DFT-r2SCAN gives an O atom (bonded to 3 In and 1 Ga; 3.49 Å from the defect) at interstitial H (charge -1; as a hydroxyl; nearest metals Ga at 2.4 Å, In at 2.5 Å, In at 2.7 Å, In at 2.7 Å and In at 2.8 Å) in amorphous In-Ga oxide (In:Ga = 2:1) (remark: such values missed their lab check; a learned potential made the glass; metals trap two of the electrons, and in HSE06 such forms are almost never as stable as charge +1; the sign means little, as η is near 1) a ¹⁷O quadrupolar coupling constant C_Q of 1.48 MHz and an EFG tensor asymmetry of 0.90.

LAK on r2SCAN geometries predicts that an O atom (bonded to 3 Ga; 3.50 Å from the defect) at an O vacancy (charge 0; the missing O was bonded to 3 Ga; nearest metals Ga at 1.5 Å, Ga at 1.7 Å, Ga at 2.9 Å, Ga at 3.0 Å and Zn at 3.5 Å) in amorphous GaZnO_x (Ga/Zn = 5/1) (remark: such values missed their lab check; a learned potential made the glass) has a ¹⁷O quadrupolar coupling constant C_Q of 6.30 MHz.

DFT-r2SCAN predicts that an O atom (bonded to 1 In and 2 Ga at 1.81 to 2.12 Å) in amorphous InGaO_x (In/Ga = 1/5) (defect-free, quenched sample 7) (remark: such values missed their lab check; a learned potential made the glass) has a ¹⁷O quadrupolar coupling constant C_Q of 5.08 MHz and an EFG tensor asymmetry of 0.77.